1. polar orthorhombic Hf0.5Zr0.5O2 (Pca2₁) with C on 3.12% of anion sites, charge-compensated by vacancies on 3.12% of O sites, no applied stress, one SQS realization with cell contents Hf16Zr16C2O60: r²SCAN+rVV10 average Bader charge of Hf 2.69 e, average Bader charge of Zr 2.65 e, average Bader charge of C -1.97 e, average Bader charge of O -1.36 e
2. polar Pca2₁ orthorhombic Hf0.5Zr0.5O2, coherent with the (101) plane of the polar phase at -2% biaxial strain, in its own most stable orientation, one SQS supercell (Hf16Zr16O64): r²SCAN+rVV10 average Bader charge of Hf 2.73 e, average Bader charge of Zr 2.69 e, average Bader charge of O -1.35 e